{"compound": "the gas-phase ligand exchange NbF5 + Si2H6 → NbHF4 + SiH3SiH2F", "method": "PW6B95-D3(BJ)//ωB97X-D3(BJ)", "remark": "not checked against measurements", "heat of reaction ΔH at 298 K [kJ mol⁻¹]": 43.2}
{"compound": "pristine monoclinic HfO2(001)", "system": "C atom (in C2H3O; bonded to O and C, and to O of the surface) of reacted acetic acid (split into C2H3O (on Hf and O) and OH (on Hf)), θ = 0.95 nm⁻²", "method": "r2SCAN+rVV10", "remark": "the surface is metastable, as it has a lower form; other products may be lower", "length of the C–O bond [Å]": 1.24, "C–C bond length [Å]": 1.49, "adsorbate–substrate bond distance d(C–O) [Å]": 1.28, "vertical offset Δz from the highest non-H atom of the pre-adsorption surface [Å]": 1.0}
{"compound": "a free-standing (001) film of 6 cation layers cut from polar orthorhombic (Pca21) HfO2", "system": "polar axis c, 1×2 cell, with 2 × (OH⁻ added on the positive face and H⁺ added on the negative face), doped with 1 Si for Hf per 52 Å² cell, dopants in the outermost cation layer at the polarization's positive face", "method": "one-shot HSE06 on r2SCAN+rVV10 orbitals and geometries", "remark": "not checked against measurements; sensitive to the arrangement of H; the k-mesh can miss a band edge", "ionization energy (IE) of the surface toward which the polarization points [eV]": 7.44, "ionization energy of the negative polar surface [eV]": 6.60, "EA (positive polar face) [eV]": 2.16, "depth of the conduction band minimum below the vacuum level of the negative polar face [eV]": 1.32, "theoretical Eg (counting any surface states) [eV]": 5.3}
{"compound": "ordered In0.75Al0.25As", "space_group": "P-43m, no. 215", "system": "W interstitial defect (W(i)), atomically ordered alloy", "method": "HSE06", "nearest-neighbor W-As distance (charge state +2) [Å]": 2.51, "nearest-neighbor W-As distance (charge state +1) [Å]": 2.49}
{"compound": "amorphous In-Ga-Zn oxide (In:Ga:Zn = 2:1:2)", "system": "In atom (neighbours O at 2.08, 2.12, 2.14, 2.21 and 2.28 Å; nearest metal Zn at 3.05 Å; 3.85 Å from the defect) at interstitial H (charge +1; as a hydroxyl; nearest metals Ga at 2.3 Å, Zn at 2.4 Å, Ga at 2.5 Å, Ga at 2.9 Å and In at 3.3 Å)", "method": "r²SCAN", "remark": "not checked against measurements; a learned potential made the glass; includes a lasting rearrangement of the glass; without the cell's charged background, about 0.2 eV higher per unit of positive charge; with the core hole its sign may differ", "initial-state ΔBE(In 1s) vs. the In mean in the defect-free film [eV]": 0.26, "initial-state indium 1s core-electron binding energy minus that of the same atom without the defect [eV]": -0.07}
{"compound": "Ce_Hf at the 180° domain wall on (010) in polar orthorhombic HfO2 (space group Pca2_1)", "system": "no sign change of the tetragonal X2⁻ mode, polar layers in register, net charge 0, defect at fractional position (0, 0, 0) of the nonpolar parent, wall area 53 Å² per defect, wall migration by the shift-inside path (O stays in its cation tetrahedron)", "method": "LDA on r2SCAN+rVV10 geometries", "remark": "not checked against measurements; no true barrier, as the top lies below an end in this method", "Ea for the wall step through the defect, easier direction [eV]": -0.015, "harder-direction activation barrier for a domain-wall step across the defect [eV]": 0.310}
{"compound": "gaseous TiCl2(OEt)⁻", "system": "triplet, anion of: dichloro(ethoxo)titanium", "method": "ωB97M-V//ωB97X-D3(BJ)", "remark": "the singlet is spin-contaminated, so the true gap may differ much", "E(singlet) − E(triplet) [eV]": 0.20}
{"compound": "clean Si(001)-2×1", "system": "reaction SiHCl3(g) → SiCl3* + H* (dissociative adsorption) at neighbouring atoms of two dimers in one row (bare Ge and bare Ge), 2.36 nm² cell", "method": "transition-state theory on HSE06-D3(BJ)//r2SCAN+rVV10", "remark": "r2SCAN+rVV10 missed its lab check on barriers; a state with two lone dangling bonds may have a lower, spin-polarized form", "common logarithm of the rate constant in s⁻¹ for the adsorbed reactant to cross the barrier at 800 °C": 9.4, "common logarithm of the rate constant in s⁻¹ for the adsorbed reactant to cross the barrier at 1000 °C": 9.8}